First-principles data

vapor-phase ligand metathesis of SiHCl3 with Zn(C2H5)2 giving SiHCl2CH2CH3 and Zn(C2H5)Cl / transition-state theory with Eckart tunneling on PW6B95-D3(BJ)//ωB97X-D3(BJ) (remark: not checked against measurements) / log10 of the rate constant in cm³ molecule⁻¹ s⁻¹ (100 °C, high-pressure limit) -24.2 / log10 of the rate constant in cm³ molecule⁻¹ s⁻¹ (200 °C, high-pressure limit) -22.4 / log10 of the rate constant in cm³ molecule⁻¹ s⁻¹ (300 °C, high-pressure limit) -21.2 / log10 of the rate constant in cm³ molecule⁻¹ s⁻¹ (400 °C, high-pressure limit) -20.3